crystal	system	functional	remark	¹⁷O quadrupole coupling constant (C_Q) [MHz]
low-density a-InGaZnO4 (ρ = 4.75 g/cm³)	O atom (bonded to 1 In and 2 Ga at 1.82 to 2.09 Å) (the lower in coupling of 2 such), defect-free, melt-quenched sample 3	r²SCAN with semicore states	such values missed their lab check; a learned potential made the glass	3.83